First-principles data

| Formula | System | Method | Remark | Result |
|---|---|---|---|---|
| clean TiN(100) surface | reaction Ru(dmbd)(CO)3 → Ru(dmbd)(CO)2* + CO* (Ru(dmbd)(CO)3 = tricarbonyl(2,3-dimethylbutadiene)ruthenium) at a full inhibitor layer of aniline (bound by aniline → C6H6N* + ½ H2; 4.5 per nm²), supercell area 1.78 nm², p_gas = 10 Pa | transition-state theory on rev-vdW-DF2//r2SCAN+rVV10 | not checked against measurements; from a constrained structure, not a true saddle; its electronic state is in doubt; the final products' energy is unknown; the inhibitors move aside, over an unknown barrier; with estimated vibrations | base-10 logarithm of the per-site net rate in s⁻¹ at 150 °C, assuming no competing reactions -49.4; base-10 logarithm of the per-site net rate in s⁻¹ at 250 °C, assuming no competing reactions -40.5; base-10 logarithm of the per-site net rate in s⁻¹ at 350 °C, assuming no competing reactions -34.4 |
| a-Al₂O₃ slab with 7.2 surface OH per nm² | reaction [C2H5O]* + Hf(NMe2)4 → NMe2* + [C2H5O]Hf(NMe2)3 (Hf(NMe2)4 = tetrakis(dimethylamido)hafnium) at a full inhibitor layer of ethanol (bound by EtOH + OH* → C2H5O* + H2O; 5.4 per nm²), cell footprint 1.11 nm² | HSE06-D3(BJ)//r2SCAN+rVV10 | not checked against measurements; in the adsorbed product the ligand only bridges to the surface; one patch of a glass that a learned potential made; the slab has a lower form | reaction energy from the separated reactants to the adsorbed products 0.03 eV |